rock-salt CaO in Fm-3m by TASK -> median optical excitation energy 10.90 eV
Bi2S3 (bismuth trisulfide) in No. 11 by optPBE-vdW -> median optical excitation energy 3.329 eV
stannite-type CZGS, [001] axis strained uniaxially by +3% by N12 -> median optical excitation energy 5.113 eV, energy relative to the unstrained structure 3.068 meV atom⁻¹, σ (uniaxial, tension positive) 1.994 GPa
zircon-type scandium vanadate, [001] axis strained uniaxially by -2.4% by DFT-PBEsol -> median optical excitation energy 6.387 eV, energy relative to the unstrained structure 5.710 meV atom⁻¹, σ (uniaxial, tension positive) -6.516 GPa
Lu2S3 in Pnma, on the lattice of Sb2S3 by rev-vdW-DF2 -> median optical excitation energy 4.931 eV
CdAs2 (cadmium diarsenide) in No. 98, (110) plane strained biaxially by +2% by DFT-PBEsol -> median optical excitation energy 2.694 eV, energy relative to the unstrained structure 5.649 meV atom⁻¹, avg. in-plane stress (+ = tension) 1.896 GPa
BeCd2Te3 in Cmc21, on the lattice of BeHg2Te3 by DFT-r2SCAN -> median optical excitation energy 4.767 eV
Rb3IrH6 in No. 225, at 3 GPa by AK13 -> median optical excitation energy 10.13 eV